Simulation summary

crystal  space group  system  theory  remark  ¹⁷⁷Hf A-tensor eigenvalue of smallest magnitude [MHz]  principal component of A(¹⁷⁷Hf) with the second-largest magnitude [MHz]  principal component of A(¹⁷⁷Hf) with the largest absolute value [MHz]
HfO$_{2}$  Pca2$_{1}$  substitutional Al impurity at the Hf site (Al$_\text{Hf}$), charge 0, spin 1/2, about C1 symmetry, nucleus: Hf with 7 O at 2.01 to 2.44 Å, 2.44 Å from the atom with the most spin  HSE06  a lower, rearranged state exists; the electron may be partly the host's own; the isotropic part lacks core polarization  -9.56  -10.1  -10.7